Computed values

At the rev-vdW-DF2 level, the elementary step Zn(C2H5)Cl* + * → ZnCl* + C2H5* on Rh(111) (remark: this method missed its lab check; only an estimate, as no saddle converged; a reactant or product has no intact minimum) shows a transition-state level on the energy profile, with the gas-phase reactant as zero of -1.44 eV.
At the r²SCAN+rVV10//rev-vdW-DF2 level, the bond-breaking step MoO2Br2* → MoO2Br* + Br* on bromine-precovered molybdenum (110), 5.3 Br nm⁻² (1.12 nm² cell) (remark: the same calculation in rev-vdW-DF2 missed its lab check on clean surfaces' barriers; the barrier may be too high, as the path starts above the reactants' lowest state; the layer rearranges into a higher form than its reference, and a lower one may exist) shows a transition-state level on the energy profile, with the gas-phase reactant as zero of -3.63 eV and a change in transition-state energy from the clean surface, with both energies relative to the gas of 2.12 eV.
At the RPBE//rev-vdW-DF2 level, the reaction Si2H6* → 2 SiH3* on Si-terminated ZrSi2(021) (axes c < a < b) (remark: DFT didn't follow the whole path) shows a transition-state level on the energy profile, with the gas-phase reactant as zero of 0.40 eV.
At the RPBE//rev-vdW-DF2 level, the SiBr2Cl2(a) → SiBr2Cl(a) + Cl(a) step on the C49-TiSi2(021) slab terminated by Si (bulk cell with a < c < b) shows a transition-state level on the energy profile, with the gas-phase reactant as zero of 1.14 eV.
At the RPBE//rev-vdW-DF2 level, the reaction Hdmap* → dmap* + H* on Cu(111) (Hdmap: 1-dimethylamino-2-propanol, dmap: 1-dimethylamino-2-propoxide) shows a transition-state level on the energy profile, with the gas-phase reactant as zero of 1.82 eV.
At the RPBE//rev-vdW-DF2 level, the reaction SiF3CH3* → SiF2CH3* + F* on Ru(0001) (remark: DFT didn't follow the whole path) shows a transition-state level on the energy profile, with the gas-phase reactant as zero of 1.17 eV.
According to RPBE//rev-vdW-DF2, the reaction SiH2F2* → SiHF2* + H* on Ir(211) (remark: it probably has a faster way to split; the saddle is mainly another motion than the bond's breaking; the top lies below the separated reactants or products) has a transition-state level on the energy profile, with the gas-phase reactant as zero of 0.15 eV.
At the RPBE//rev-vdW-DF2 level, SiBr3CH3* dissociation to SiBr2CH3* + Br* at the (110) surface of tungsten shows a transition-state level on the energy profile, with the gas-phase reactant as zero of 0.50 eV.
According to rev-vdW-DF2, the elementary step MoO2Cl2* → MoO2Cl* + Cl* on the Si termination of tetragonal MoSi2(112) at 7.3 nm⁻² O precoverage (1.24 nm² cell) (remark: this method missed its lab check on clean surfaces' barriers; the layer has a lower arrangement that the search missed; the surface itself rearranges; may include a further rebuilding of the surface) has a transition-state level on the energy profile, with the gas-phase reactant as zero of -3.15 eV.
At the RPBE//rev-vdW-DF2 level, the reaction Al(iPr-amd)(C2H5)2* → Al(C2H5)2* + iPr-amd* on Al/Ni-terminated NiAl(110) (iPr-amd: N,N'-diisopropylacetamidinate) (remark: a much lower path may exist; DFT didn't follow the whole path) shows a transition-state level on the energy profile, with the gas-phase reactant as zero of 2.70 eV.
According to RPBE//rev-vdW-DF2, iodine transfer from adsorbed SiI3N(C(CH3)(NCH3))(CH3) to the Ni-terminated δ-Ni2Si(100) surface (b < a < c cell) leaving adsorbed SiI2N(C(CH3)(NCH3))(CH3) has a transition-state level on the energy profile, with the gas-phase reactant as zero of 0.07 eV.
At the RPBE//rev-vdW-DF2 level, cleavage of bromine from surface-bound Al(CH3)2Br, with Al(CH3)2 and Br both staying adsorbed, on Al3Ti(110) terminated by aluminum (remark: only an estimate, as no saddle converged; the top lies below the separated reactants or products) shows a transition-state level on the energy profile, with the gas-phase reactant as zero of -0.37 eV.
At the RPBE//rev-vdW-DF2 level, the reaction AlH(CH3)2* → AlH(CH3)* + CH3* on Al/Rh-terminated RhAl(110) (remark: only an estimate, as no saddle converged) shows a transition-state level on the energy profile, with the gas-phase reactant as zero of -1.31 eV.
At the RPBE//rev-vdW-DF2 level, the reaction SiCl2F2* → SiCl2F* + F* on Si-terminated CoSi2(111) shows a transition-state level on the energy profile, with the gas-phase reactant as zero of 1.53 eV.
At the optB88-vdW//rev-vdW-DF2 level, the reaction AlH2I* → AlHI* + H* on Al-terminated γ-TiAl(110) (remark: the same calculation in rev-vdW-DF2 missed its lab check) shows a transition-state level on the energy profile, with the gas-phase reactant as zero of -2.03 eV.
At the r²SCAN+rVV10//rev-vdW-DF2 level, the reaction Ni(CO)4* → Ni(CO)3* + CO* on Ni/Si-terminated NiSi(111) precovered with 2.6 H per nm² (1.16 nm² cell) (remark: the same calculation in rev-vdW-DF2 missed its lab check on clean surfaces' barriers; only an estimate, as no saddle converged) shows a transition-state level on the energy profile, with the gas-phase reactant as zero of -1.00 eV.
At the RPBE//rev-vdW-DF2 level, the reaction Ir(EtCp)(cod)* → Ir(EtCp)* + cod* on Al/Ir-terminated IrAl(110) (cod: 1,5-cyclooctadiene) (remark: the path may rise further; only an estimate, as no saddle converged) shows a transition-state level on the energy profile, with the gas-phase reactant as zero of 2.26 eV.
According to optB88-vdW//rev-vdW-DF2, the elementary step *SiI3OC(CH3)(CHC(CH3)(O)) → *acac + *SiI3 over RuSi(110) (CsCl-type, Ru/Si-terminated) (acac: acetylacetonate) (remark: the same calculation in rev-vdW-DF2 missed its lab check; it probably has a faster way to split; only an estimate, as no saddle converged) has a transition-state level on the energy profile, with the gas-phase reactant as zero of -1.06 eV.
According to RPBE//rev-vdW-DF2, dissociation of adsorbed SiH2F2 into adsorbed SiHF2 and an adsorbed H atom on Si-terminated IrSi(011) (axes b < a < c) (remark: the path may rise further; only an estimate, as no saddle converged; further bonds break past the saddle) has a transition-state level on the energy profile, with the gas-phase reactant as zero of 0.41 eV.
At the RPBE//rev-vdW-DF2 level, the cyclo[CH(CH2CH3)CH2CH2CH2CH2](a) → cyclo[C(CH2CH3)CH2CH2CH2CH2](a) + H(a) step on a NiSi2(111) slab with Si termination shows a transition-state level on the energy profile, with the gas-phase reactant as zero of 2.20 eV.
At the RPBE//rev-vdW-DF2 level, the reaction Ti(N(CH3)2)3(Cp)* → Ti(N(CH3)2)3* + (Cp)* on Si-terminated TiSi(210) (axes b < c < a) shows a transition-state level on the energy profile, with the gas-phase reactant as zero of 1.71 eV.
At the RPBE//rev-vdW-DF2 level, SiCl4* → SiCl3* + Cl* on Si-terminated HfSi(210) (b < c < a) (remark: the saddle is mainly another motion than the bond's breaking) shows a transition-state level on the energy profile, with the gas-phase reactant as zero of 0.64 eV.
According to rev-vdW-DF2, the surface reaction Al(C2H5)3(a) → Al(C2H5)2(a) + C2H5(a) on Al-terminated θ-CuAl2(001) in the presence of preadsorbed Cu (21.9 atoms nm⁻²) (1.46 nm² cell) (remark: this method missed its lab check on clean surfaces' barriers; the layer has a lower arrangement that the search missed; the surface itself rearranges; counts from the reactant's rearranged layer; the layer is metastable) has a transition-state level on the energy profile, with the gas-phase reactant as zero of -1.53 eV and a change in transition-state energy from the clean surface, with both energies relative to the gas of -0.46 eV.